r2SCAN+U predicts that CuNb₂O₆ (copper niobate) (space group I222, No. 23) has a formation enthalpy of -2.49 eV per atom. DFT-HSE06 predicts that Mg₃Al₂N₄ (space group C2/c, No. 15) has a formation enthalpy of -1.01 eV per atom. DFT-r2SCAN gives CsBe₂ScAl₆V₂O₁₈ (space group R-3m, No. 166) a formation enthalpy of -3.03 eV per atom. DFT-r2SCAN gives Ni3In2Sb (space group Cmcm) a formation enthalpy of -0.17 eV per atom.